At the optB86b-vdW level, ordered Hg₀.₂₅Mg₀.₇₅Se [P-43m] shows an elastic stiffness constant C44 of 21.41 GPa, a Poisson's ratio (Voigt–Reuss–Hill average) of 0.360, a v_L (polycrystal) of 3.846 km/s, a polycrystalline shear wave velocity of 1.797 km/s and a Debye temperature from elastic wave velocities of 200.2 K. According to PET-OMat-S (machine-learned potential), SnGe₅Se₅Te [P3m1] has an elastic stiffness constant C44 of 24.24 GPa, a Poisson's ratio (Voigt–Reuss–Hill average) of 0.255, a v_L (polycrystal) of 3.236 km/s, a polycrystalline shear wave velocity of 1.855 km/s and a Debye temperature from elastic wave velocities of 208.8 K. At the MACE-MPA-0 (machine-learned potential) level, Cu3GaS4 [I-42m] shows an elastic stiffness constant C44 of 39.34 GPa, a Poisson's ratio (Voigt–Reuss–Hill average) of 0.340, a v_L (polycrystal) of 4.976 km/s, a polycrystalline shear wave velocity of 2.452 km/s and a Debye temperature from elastic wave velocities of 309.5 K. At the PBEsol level, TiMo₃N₄ (titanium molybdenum nitride) [P-3m1] shows an elastic stiffness constant C44 of 231.6 GPa, a Poisson's ratio (Voigt–Reuss–Hill average) of 0.241, a v_L (polycrystal) of 8.852 km/s, a polycrystalline shear wave velocity of 5.174 km/s and a Debye temperature from elastic wave velocities of 800.7 K. According to PET-OMat-S (machine-learned potential), Ca₂Rh₃Al intermetallic [R-3m] has an elastic stiffness constant C44 of 31.79 GPa, a Poisson's ratio (Voigt–Reuss–Hill average) of 0.317, a v_L (polycrystal) of 5.061 km/s, a polycrystalline shear wave velocity of 2.621 km/s and a Debye temperature from elastic wave velocities of 332.2 K. According to MACE-MPA-0 (machine-learned potential), NaBaLaCl6 [P3] has an elastic stiffness constant C44 of 19.19 GPa, a Poisson's ratio (Voigt–Reuss–Hill average) of 0.297, a v_L (polycrystal) of 3.898 km/s, a polycrystalline shear wave velocity of 2.095 km/s and a Debye temperature from elastic wave velocities of 232.7 K. At the EAM (force field) level, Ti₃Mg₂ intermetallic [R-3m] shows an elastic stiffness constant C44 of 22.28 GPa, a Poisson's ratio (Voigt–Reuss–Hill average) of 0.407, a v_L (polycrystal) of 6.447 km/s, a polycrystalline shear wave velocity of 2.554 km/s and a Debye temperature from elastic wave velocities of 320.8 K. According to MACE-MPA-0 (machine-learned potential), W₄C₃ (tungsten carbide) [I4/mmm] has an elastic stiffness constant C44 of 97.03 GPa, a Poisson's ratio (Voigt–Reuss–Hill average) of 0.324, a v_L (polycrystal) of 5.844 km/s, a polycrystalline shear wave velocity of 2.981 km/s and a Debye temperature from elastic wave velocities of 442.8 K. According to PET-OMAD-S (machine-learned potential), Y₂Sc₂CSn₂ [I4/mmm] has an elastic stiffness constant C44 of 31.91 GPa, a Poisson's ratio (Voigt–Reuss–Hill average) of 0.226, a v_L (polycrystal) of 5.054 km/s, a polycrystalline shear wave velocity of 3.008 km/s and a Debye temperature from elastic wave velocities of 351.8 K. According to SevenNet-0 (machine-learned potential), Na₂RbTeF [P4/mmm] has an elastic stiffness constant C44 of 5.67 GPa, a Poisson's ratio (Voigt–Reuss–Hill average) of 0.312, a v_L (polycrystal) of 3.376 km/s, a polycrystalline shear wave velocity of 1.766 km/s and a Debye temperature from elastic wave velocities of 197.5 K. According to LDA, NaBaAs (sodium barium arsenide) [P-6m2] has an elastic stiffness constant C44 of 8.21 GPa, a Poisson's ratio (Voigt–Reuss–Hill average) of 0.318, a v_L (polycrystal) of 3.435 km/s, a polycrystalline shear wave velocity of 1.776 km/s and a Debye temperature from elastic wave velocities of 192.5 K. According to MACE-MPA-0 (machine-learned potential), MgLaNi₂P₂ (magnesium lanthanum nickel phosphide) [P-3m1] has an elastic stiffness constant C44 of 48.75 GPa, a Poisson's ratio (Voigt–Reuss–Hill average) of 0.280, a v_L (polycrystal) of 5.160 km/s, a polycrystalline shear wave velocity of 2.852 km/s and a Debye temperature from elastic wave velocities of 371.7 K.